First-principles data

| Compound | Space group | System | Functional | Remark | Result |
|---|---|---|---|---|---|
| CaRu₂BSnSi | P4mm | - | PET-OMat-S (machine-learned potential) | - | V/N 16.9 Å3/atom |
| AgCu₄(001) surface | P4/nmm | 17.1 Å film | PBEsol | doubtful | workfunction 4.55 eV |